DFT-r2SCAN gives Cd2Be3Se5 (I-4m2) a mean electron mass of 0.18 m_e.
TM gives tetragonal Al₂SSe₂ (I4₁md, No. 109) (under 2 GPa) a mean electron mass of 0.37 m_e.
DFT-r2SCAN predicts that InSiO3 (P-31m) (-1% uniaxial strain along [1-100]) has a mean electron mass of 0.35 m_e.
DFT-r2SCAN gives InAl2Sb3 (Imm2) (+2.25% shear strain between [010] and [100]) (remark: doubtful) a mean electron mass of 0.17 m_e.
TASK predicts that MgGeAs2 (I-42d) has a mean electron mass of 0.18 m_e.
DFT-r2SCAN predicts that tetragonal LaLuAl₂O₆ (P4/mmm, No. 123) (under 6 GPa) has a mean electron mass of 0.50 m_e.
rSCAN predicts that triclinic PdS₂Br₆ (P-1, No. 2) (lattice parameters set to PdSe₂Br₆ values) has a mean electron mass of 1.75 m_e.
vdW-DF-cx gives monoclinic LuScC₃N₆ (Cm, No. 8) a mean electron mass of 0.88 m_e.